Relaxed structures from a DFT study of Ge on As's site at the B core of the 90° Shockley partial in BAs (F-43m)

They can include metastable forms and reference structures, such as a clean host or a free molecule. Learned potentials proposed many of the starting structures, and made any amorphous part.

The defect in the dipole's cell (As287B288Ge, charge +1), relaxed in r2SCAN:
576
Lattice="16.5858 -16.6472 0.0114 18.557 16.6472 -0.0169 0 0 13.5337" pbc="T T T"
As 17.33 -14.204 0.023
B 19.244 -13.497 0.023
As 13.287 -11.439 0.016
As 19.155 -11.425 0.017
B 15.24 -10.735 0.017
B 21.073 -10.709 0.013
As 9.281 -8.677 0.015
As 15.203 -8.652 0.013
As 21.042 -8.655 0.011
B 17.162 -7.965 0.013
As 17.179 -5.889 0.013
As 22.988 -5.922 0.006
B 24.933 -5.264 0.021
B 7.254 -5.172 0.005
B 13.26 -5.167 0.01
B 19.143 -5.204 0.01
As 24.964 -3.212 0.031
As 13.335 -3.078 0.013
As 19.223 -3.13 0.01
B 21.196 -2.452 0.001
B 3.21 -2.431 0.02
B 15.352 -2.41 0.011
As 15.573 -0.337 0.023
B 0.986 0.355 0.031
B 17.559 0.353 0.005
As 17.796 2.424 0.008
As 29.998 2.378 0.016
As 6.49 2.481 0.003
As 12.073 2.554 0.015
B 25.824 3.014 0.034
B 19.785 3.118 0.006
B 31.939 3.13 0.01
B 14.008 3.182 0.006
As 25.849 5.133 0.015
As 14.081 5.229 0.008
As 19.891 5.193 0.006
B 27.84 5.846 0.003
B 16.023 5.905 0.005
B 21.873 5.874 0.008
As 10.253 7.974 -0.003
As 16.054 7.964 0.006
As 21.905 7.96 0.005
B 12.191 8.635 0.016
B 17.994 8.66 0.002
B 23.874 8.653 0.008
As 12.183 10.675 0.032
As 17.975 10.73 0
As 23.856 10.75 0
B 14.104 11.372 -0.004
B 19.911 11.431 -0.001
As 19.834 13.507 -0.002
B 15.941 14.179 -0.008
B 26.906 -2.584 0.109
As 2.988 -0.341 0.062
B 6.749 0.392 0.065
B 11.635 0.569 0.249
As 27.213 -0.589 0.411
B 9.99 0.52 0.906
As 29.49 -0.557 1.544
As 10.279 -2.977 1.595
As 9.333 2.524 1.55
As 14.41 -14.212 1.71
B 16.337 -13.499 1.713
As 16.238 -11.427 1.708
As 22.045 -11.405 1.696
B 12.257 -10.779 1.706
B 18.175 -10.731 1.707
As 12.235 -8.665 1.699
As 18.138 -8.66 1.703
As 23.936 -8.658 1.683
B 8.288 -7.966 1.707
B 14.211 -7.964 1.706
B 20.081 -7.966 1.702
B 25.877 -8.008 1.698
As 25.874 -5.978 1.707
As 14.227 -5.869 1.706
As 20.096 -5.901 1.701
As 8.284 -5.84 1.694
B 16.212 -5.192 1.705
B 22.046 -5.223 1.698
B 10.27 -5.118 1.654
As 22.112 -3.155 1.698
As 4.235 -3.108 1.712
As 16.292 -3.111 1.708
B 29.701 -2.583 1.696
B 24.064 -2.495 1.715
B 6.189 -2.375 1.722
B 18.283 -2.427 1.7
B 12.371 -2.335 1.689
As 18.481 -0.353 1.692
As 24.237 -0.41 1.682
B 20.484 0.341 1.667
B 33.231 0.348 1.683
B 14.692 0.372 1.728
As 14.905 2.446 1.701
As 20.745 2.41 1.69
As 3.645 2.451 1.708
B 28.873 2.984 1.703
B 16.868 3.13 1.701
B 22.781 3.074 1.692
B 5.527 3.185 1.689
B 11.184 3.288 1.683
As 28.828 5.122 1.694
As 16.969 5.2 1.697
As 22.858 5.165 1.696
As 11.203 5.302 1.695
B 24.859 5.832 1.715
B 13.143 5.929 1.699
B 18.93 5.892 1.696
B 7.369 5.954 1.651
As 13.158 7.969 1.706
As 18.966 7.967 1.695
As 24.875 7.953 1.701
B 15.09 8.654 1.698
B 20.923 8.661 1.694
As 15.072 10.71 1.697
As 20.906 10.744 1.692
B 16.993 11.417 1.692
B 22.859 11.452 1.692
As 16.918 13.485 1.686
B 18.829 14.199 1.689
As 18.617 16.29 1.696
B 27.804 -5.323 1.755
As 27.799 -3.294 1.799
As 12.716 -0.261 1.76
B 3.965 0.374 1.765
As 26.739 2.314 1.775
As 6.035 -0.281 1.855
B 26.194 0.282 1.938
Ge 9.816 -0.204 2.957
B 9.3 -2.309 3.287
As 32.279 -0.383 3.342
B 23.303 0.303 3.344
B 30.236 0.311 3.316
B 8.368 3.264 3.265
As 8.337 5.293 3.327
As 17.335 -14.204 3.403
B 19.247 -13.493 3.405
As 13.282 -11.446 3.396
As 19.154 -11.427 3.398
B 15.237 -10.741 3.397
B 21.076 -10.726 3.393
As 9.278 -8.68 3.397
As 15.203 -8.658 3.395
As 21.04 -8.669 3.391
B 17.162 -7.969 3.394
B 22.972 -7.987 3.379
B 11.247 -7.949 3.386
As 17.18 -5.892 3.393
As 22.973 -5.947 3.387
As 11.252 -5.824 3.368
B 24.914 -5.321 3.392
B 13.248 -5.151 3.397
B 19.142 -5.204 3.392
B 7.292 -5.131 3.393
As 24.928 -3.301 3.398
As 30.641 -3.209 3.407
As 13.301 -3.053 3.405
As 19.222 -3.132 3.389
As 7.266 -3.002 3.389
B 3.196 -2.436 3.399
B 15.336 -2.402 3.403
B 21.186 -2.448 3.386
As 21.35 -0.372 3.371
As 2.974 -0.345 3.412
As 15.551 -0.33 3.438
B 0.996 0.357 3.389
B 17.564 0.354 3.408
B 11.776 0.468 3.433
As 17.8 2.426 3.392
As 23.715 2.362 3.413
As 29.967 2.385 3.376
As 6.488 2.536 3.39
As 12.058 2.51 3.378
B 19.792 3.115 3.385
B 31.927 3.119 3.377
B 13.998 3.163 3.393
As 25.843 5.128 3.433
As 14.076 5.221 3.391
As 19.895 5.194 3.386
B 27.839 5.839 3.395
B 16.021 5.898 3.389
B 21.879 5.876 3.386
B 10.255 5.963 3.38
As 10.253 7.991 3.39
As 16.051 7.959 3.388
As 21.911 7.967 3.384
B 12.196 8.635 3.402
B 17.992 8.657 3.387
B 23.885 8.666 3.388
As 12.189 10.669 3.422
As 17.972 10.727 3.384
As 23.876 10.774 3.381
B 14.102 11.382 3.396
B 19.908 11.427 3.383
As 19.827 13.501 3.379
B 15.938 14.18 3.376
B 26.825 -2.596 3.507
B 25.814 3.007 3.476
B 6.96 0.538 3.662
As 26.514 -0.593 3.811
B 8.596 0.549 4.504
As 24.225 -0.567 4.929
As 9.221 2.518 4.948
As 10.264 -2.974 5.029
B 33.222 0.347 5.045
B 7.374 5.951 5.037
As 14.395 -14.216 5.088
B 16.329 -13.506 5.092
As 16.233 -11.432 5.09
As 22.043 -11.398 5.09
B 12.281 -10.747 5.087
B 18.171 -10.736 5.09
As 18.134 -8.665 5.087
As 23.938 -8.655 5.069
As 12.251 -8.649 5.077
B 8.286 -7.969 5.09
B 14.22 -7.956 5.084
B 20.075 -7.975 5.083
B 25.875 -7.991 5.09
As 25.874 -5.959 5.098
As 14.235 -5.867 5.081
As 20.086 -5.914 5.083
As 8.283 -5.845 5.083
B 27.809 -5.308 5.124
B 16.217 -5.191 5.084
B 22.031 -5.246 5.078
B 10.261 -5.117 5.059
As 22.081 -3.196 5.078
As 4.218 -3.126 5.085
As 16.302 -3.115 5.084
B 24.021 -2.581 5.074
B 29.661 -2.507 5.087
B 6.157 -2.385 5.082
B 18.291 -2.426 5.082
B 12.318 -2.329 5.108
As 18.493 -0.352 5.09
As 29.48 -0.412 5.055
B 20.474 0.346 5.071
B 3.861 0.374 5.106
B 14.571 0.38 5.138
As 14.891 2.445 5.093
As 20.732 2.416 5.082
As 3.643 2.458 5.084
B 16.864 3.125 5.083
B 22.75 3.096 5.083
B 28.955 3.088 5.095
B 5.535 3.2 5.091
B 11.149 3.189 5.068
As 11.185 5.246 5.069
As 16.967 5.199 5.082
As 22.848 5.179 5.083
As 28.879 5.176 5.082
B 13.129 5.905 5.084
B 18.93 5.888 5.079
B 24.846 5.855 5.1
As 13.151 7.954 5.09
As 18.965 7.964 5.078
As 24.87 7.963 5.085
B 15.088 8.64 5.08
B 20.923 8.654 5.078
As 15.075 10.694 5.078
As 20.903 10.737 5.074
B 16.993 11.417 5.075
B 22.854 11.438 5.074
As 16.923 13.49 5.07
B 18.837 14.2 5.071
As 18.632 16.292 5.058
As 27.798 -3.276 5.16
As 5.822 -0.3 5.167
As 12.471 -0.239 5.23
As 26.987 2.348 5.164
B 27.53 0.306 5.326
As 8.661 -0.262 6.457
As 11.266 -5.844 6.746
B 9.133 -2.334 6.672
As 21.43 -0.381 6.728
As 32.357 -0.375 6.747
B 23.483 0.303 6.7
B 30.414 0.306 6.715
As 23.754 2.371 6.745
B 8.356 3.252 6.673
As 8.327 5.282 6.722
As 17.331 -14.204 6.786
B 19.245 -13.497 6.787
As 13.287 -11.439 6.782
As 19.155 -11.426 6.782
B 15.24 -10.735 6.783
B 21.074 -10.709 6.777
As 9.281 -8.676 6.782
As 15.203 -8.653 6.779
As 21.042 -8.654 6.775
B 11.253 -7.958 6.764
B 17.162 -7.965 6.779
B 22.979 -7.968 6.763
As 17.179 -5.889 6.778
As 22.988 -5.92 6.772
B 24.933 -5.263 6.788
B 7.254 -5.174 6.777
B 13.259 -5.166 6.769
B 19.143 -5.204 6.775
As 24.965 -3.212 6.797
As 30.642 -3.224 6.762
As 7.186 -3.081 6.773
As 13.332 -3.076 6.767
As 19.224 -3.13 6.775
B 21.196 -2.452 6.767
B 3.213 -2.431 6.789
B 15.35 -2.41 6.771
As 2.999 -0.34 6.824
As 15.569 -0.336 6.785
B 0.992 0.356 6.792
B 17.557 0.353 6.768
As 17.795 2.424 6.776
As 29.999 2.378 6.782
As 6.498 2.484 6.778
As 12.073 2.559 6.799
B 25.824 3.014 6.802
B 19.785 3.118 6.773
B 31.939 3.13 6.775
B 14.008 3.183 6.779
As 25.849 5.133 6.782
As 14.082 5.232 6.779
As 19.891 5.193 6.773
B 27.84 5.846 6.77
B 10.253 5.946 6.757
B 16.025 5.906 6.774
B 21.873 5.874 6.775
As 10.253 7.978 6.763
As 16.055 7.966 6.774
As 21.905 7.96 6.773
B 12.192 8.637 6.783
B 17.995 8.661 6.77
B 23.874 8.652 6.777
As 12.183 10.677 6.8
As 17.976 10.732 6.768
As 23.856 10.75 6.77
B 14.105 11.374 6.763
B 19.913 11.432 6.767
As 19.836 13.509 6.767
B 15.942 14.18 6.759
B 26.906 -2.584 6.876
B 6.732 0.39 6.857
B 11.604 0.576 7.059
As 27.213 -0.589 7.178
B 9.955 0.57 7.774
As 29.491 -0.556 8.311
As 9.333 2.545 8.307
As 23.934 -8.653 8.448
B 10.278 -5.123 8.415
As 10.305 -3.006 8.358
B 12.384 -2.349 8.446
As 24.237 -0.411 8.449
B 20.484 0.34 8.433
B 33.233 0.349 8.448
B 7.365 5.962 8.414
As 14.41 -14.212 8.475
B 16.337 -13.499 8.478
As 16.238 -11.427 8.474
As 22.041 -11.399 8.461
B 12.257 -10.779 8.472
B 18.176 -10.731 8.473
As 12.236 -8.665 8.464
As 18.138 -8.66 8.469
B 8.29 -7.964 8.475
B 14.211 -7.964 8.47
B 20.081 -7.966 8.468
B 25.876 -8.005 8.465
As 25.874 -5.977 8.474
As 14.228 -5.869 8.469
As 20.095 -5.901 8.467
As 8.289 -5.839 8.463
B 27.804 -5.321 8.522
B 16.212 -5.192 8.47
B 22.045 -5.223 8.465
As 22.112 -3.156 8.465
As 4.239 -3.107 8.484
As 16.292 -3.112 8.471
B 29.702 -2.582 8.463
B 24.064 -2.495 8.481
B 6.192 -2.368 8.497
B 18.283 -2.427 8.465
As 18.481 -0.354 8.455
As 12.732 -0.278 8.53
B 3.957 0.374 8.535
B 14.697 0.368 8.49
As 26.739 2.313 8.542
As 14.905 2.443 8.471
As 20.745 2.41 8.456
As 3.64 2.453 8.473
B 28.873 2.984 8.47
B 16.867 3.128 8.469
B 22.781 3.074 8.459
B 5.517 3.194 8.455
B 11.183 3.309 8.457
As 28.829 5.122 8.461
As 16.968 5.199 8.465
As 22.859 5.166 8.463
As 11.209 5.312 8.463
B 24.86 5.832 8.483
B 13.146 5.937 8.467
B 18.929 5.892 8.464
As 13.161 7.974 8.474
As 18.966 7.967 8.463
As 24.877 7.954 8.469
B 15.091 8.658 8.465
B 20.924 8.662 8.462
As 15.073 10.712 8.464
As 20.908 10.745 8.461
B 16.994 11.419 8.459
B 22.861 11.454 8.462
As 16.919 13.487 8.453
B 18.829 14.2 8.456
As 18.621 16.291 8.46
As 27.799 -3.293 8.566
As 6.014 -0.271 8.638
B 26.194 0.282 8.705
As 9.854 -0.235 9.794
B 8.347 3.275 10.021
B 22.971 -7.989 10.147
As 11.258 -5.832 10.134
B 9.402 -2.297 10.055
As 21.35 -0.373 10.138
As 32.281 -0.383 10.108
B 23.303 0.303 10.111
B 30.238 0.311 10.082
As 29.968 2.386 10.143
As 12.033 2.486 10.141
B 31.928 3.12 10.143
As 8.334 5.297 10.087
B 10.252 5.969 10.146
As 23.885 10.784 10.149
B 19.906 11.426 10.15
As 19.826 13.501 10.146
B 15.938 14.181 10.143
As 17.333 -14.203 10.17
B 19.243 -13.491 10.173
As 13.282 -11.445 10.163
As 19.153 -11.426 10.165
B 15.238 -10.74 10.164
B 21.073 -10.723 10.16
As 9.28 -8.681 10.164
As 15.203 -8.657 10.162
As 21.039 -8.668 10.159
B 11.25 -7.951 10.152
B 17.162 -7.968 10.161
As 17.179 -5.892 10.16
As 22.974 -5.947 10.156
B 24.914 -5.321 10.16
B 13.252 -5.157 10.162
B 19.142 -5.205 10.158
B 7.306 -5.111 10.163
As 24.928 -3.301 10.165
As 30.641 -3.209 10.174
As 13.311 -3.062 10.17
As 19.221 -3.132 10.156
As 7.295 -2.974 10.158
B 3.193 -2.435 10.166
B 15.342 -2.406 10.169
B 21.185 -2.449 10.153
As 2.965 -0.343 10.181
As 15.561 -0.333 10.202
B 0.992 0.357 10.157
B 11.796 0.401 10.204
B 17.569 0.353 10.173
As 17.802 2.425 10.159
As 23.715 2.362 10.18
As 6.467 2.556 10.159
B 25.814 3.007 10.243
B 13.982 3.146 10.159
B 19.793 3.115 10.152
As 25.844 5.127 10.2
As 14.068 5.211 10.157
As 19.896 5.194 10.153
B 27.84 5.839 10.161
B 16.015 5.892 10.156
B 21.88 5.878 10.153
As 10.253 7.993 10.157
As 16.049 7.956 10.155
As 21.914 7.97 10.151
B 12.196 8.638 10.169
B 17.99 8.655 10.154
B 23.889 8.672 10.156
As 12.189 10.67 10.189
As 17.971 10.726 10.151
B 14.102 11.383 10.163
B 26.825 -2.596 10.274
B 6.914 0.559 10.447
As 26.513 -0.593 10.579
B 8.559 0.555 11.141
As 24.224 -0.567 11.696
As 9.192 2.515 11.696
As 23.94 -8.659 11.839
As 12.251 -8.649 11.846
As 8.289 -5.845 11.85
B 22.031 -5.247 11.846
B 10.273 -5.124 11.83
As 22.08 -3.196 11.845
As 4.219 -3.124 11.849
As 10.294 -3.004 11.802
B 24.021 -2.581 11.841
B 6.153 -2.371 11.846
As 29.48 -0.412 11.821
B 20.474 0.346 11.839
B 33.221 0.347 11.813
As 20.733 2.416 11.849
B 16.863 3.123 11.849
B 11.129 3.179 11.825
As 11.178 5.237 11.83
As 16.966 5.197 11.848
As 22.849 5.18 11.85
As 28.879 5.176 11.849
B 7.373 5.944 11.803
B 13.123 5.901 11.849
B 18.929 5.887 11.845
As 18.965 7.963 11.844
B 15.086 8.638 11.846
B 20.922 8.655 11.844
As 15.074 10.693 11.845
As 20.903 10.737 11.84
B 16.991 11.416 11.841
B 22.854 11.441 11.839
As 16.922 13.489 11.836
B 18.834 14.2 11.837
As 18.629 16.292 11.826
As 14.394 -14.215 11.856
B 16.328 -13.505 11.861
As 16.233 -11.431 11.858
As 22.039 -11.393 11.86
B 12.281 -10.746 11.855
B 18.171 -10.736 11.858
As 18.133 -8.665 11.855
B 8.288 -7.968 11.856
B 14.22 -7.955 11.852
B 20.075 -7.975 11.851
B 25.874 -7.991 11.857
As 25.874 -5.959 11.865
As 14.236 -5.867 11.851
As 20.086 -5.914 11.851
B 27.808 -5.308 11.892
B 16.218 -5.191 11.852
As 27.798 -3.276 11.927
As 16.302 -3.115 11.854
B 29.661 -2.507 11.854
B 18.291 -2.426 11.85
B 12.341 -2.345 11.882
As 18.493 -0.352 11.858
As 5.795 -0.29 11.933
B 3.843 0.37 11.885
B 14.589 0.373 11.905
As 26.988 2.348 11.931
As 14.892 2.442 11.856
As 3.636 2.458 11.854
B 22.75 3.096 11.85
B 28.955 3.087 11.862
B 5.52 3.211 11.856
B 24.846 5.856 11.866
As 13.148 7.95 11.856
As 24.872 7.964 11.851
As 12.518 -0.258 11.99
B 27.53 0.306 12.093
As 8.672 -0.264 13.139
B 9.137 -2.335 13.423
B 8.347 3.233 13.43
B 11.253 -7.958 13.536
B 22.98 -7.972 13.531
As 11.267 -5.843 13.518
As 30.642 -3.225 13.529
As 7.188 -3.08 13.532
As 21.429 -0.381 13.496
As 32.356 -0.376 13.515
B 23.482 0.303 13.467
B 30.414 0.305 13.483
As 23.754 2.371 13.511
As 8.33 5.272 13.495
B 10.252 5.94 13.522
